{"compound": "K₂GaNpO₆", "space_group": "Fm3̄m, #225", "method": "r2SCAN", "distance to the next conduction band [eV]": 0.83, "hole mass [m_e]": 6.7, "hole density of states mass [m_e]": 26, "effective density of valence states at 300 K [per cm³]": 3.4e+21, "distance to the next valence band [eV]": 0.00}
{"compound": "CeCd(PO₄)₂", "space_group": "I4̄m2, #119", "method": "r2SCAN", "distance to the next conduction band [eV]": 0.00, "hole mass [m_e]": 3.7, "hole density of states mass [m_e]": 5.6, "effective density of valence states at 300 K [per cm³]": 3.4e+20, "distance to the next valence band [eV]": 0.08}
{"compound": "La₃NpO₈", "space_group": "Cmcm, #63", "method": "r2SCAN", "distance to the next conduction band [eV]": 0.00, "hole mass [m_e]": 3.1, "hole density of states mass [m_e]": 4.5, "effective density of valence states at 300 K [per cm³]": 2.4e+20, "distance to the next valence band [eV]": 0.00}
{"compound": "Na₂BiNpO₆", "space_group": "P2₁/c, #14", "method": "r2SCAN", "distance to the next conduction band [eV]": 0.00, "hole mass [m_e]": 1.5, "hole density of states mass [m_e]": 1.5, "effective density of valence states at 300 K [per cm³]": 4.6e+19, "distance to the next valence band [eV]": 0.37}
{"compound": "UO2F2", "space_group": "R-3m", "method": "r2SCAN+rVV10", "distance to the next conduction band [eV]": 0.00, "hole mass [m_e]": 4.4, "hole density of states mass [m_e]": 4.5, "effective density of valence states at 300 K [per cm³]": 2.4e+20, "distance to the next valence band [eV]": 1.11}